First-principles data

Within r2SCAN meta-GGA, TaAg3 (space group P4/mmm) (remark: doubtful: the cell and its end members may not have kept one structure) is found to have an alloy formation energy referenced to the Im-3m phases of tantalum and silver of 388.7 meV per atom.